{"formula": "InGaZnO4 (amorphous)", "case": "O atom (bonded to 2 In and 1 Ga at 1.80 to 2.12 Å), defect-free, quenched sample 3", "xc": "r2SCAN with semicore states", "remark": "such values missed their lab check; a learned potential made the glass", "¹⁷O QCC (C_Q) [MHz]": 6.26}
{"formula": "amorphous Ga-Zn oxide (Ga:Zn = 1:2)", "case": "O atom (bonded to 4 Zn; 3.37 Å from the defect) at an O vacancy holding one H (charge -1; as H on metal; the missing O was bonded to 4 Zn; nearest metals Zn at 1.6 Å, Zn at 1.8 Å, Zn at 1.9 Å, Zn at 2.1 Å and Zn at 2.9 Å)", "xc": "LAK on r2SCAN geometries", "remark": "such values missed their lab check; a learned potential made the glass; it may ionize in a larger cell; metals trap two of the electrons, and in HSE06 such forms are almost never as stable as charge +1", "¹⁷O QCC (C_Q) [MHz]": -2.44}
{"formula": "amorphous indium gallium zinc oxide with an atomic ratio of In:Ga:Zn = 2:1:3", "case": "O atom (bonded to 1 In and 3 Zn; 3.14 Å from the defect) at interstitial H (charge -1; as H on metal; nearest metals In at 1.8 Å, In at 2.5 Å, In at 2.9 Å, In at 3.2 Å and Zn at 3.3 Å)", "xc": "LAK on r2SCAN geometries", "remark": "such values missed their lab check; a learned potential made the glass; usually not the lowest form at this charge", "¹⁷O QCC (C_Q) [MHz]": -2.56}
{"formula": "amorphous indium gallium zinc oxide with an atomic ratio of In:Ga:Zn = 3:1:1", "case": "O atom (bonded to 2 In and 1 Ga; 3.27 Å from the defect) at an O vacancy (charge 0; the missing O was bonded to 3 In and 1 Ga; nearest metals In at 1.7 Å, Ga at 1.7 Å, In at 2.6 Å, In at 2.8 Å and In at 3.5 Å)", "xc": "LAK on r2SCAN geometries", "remark": "such values missed their lab check; a learned potential made the glass", "¹⁷O QCC (C_Q) [MHz]": 5.30}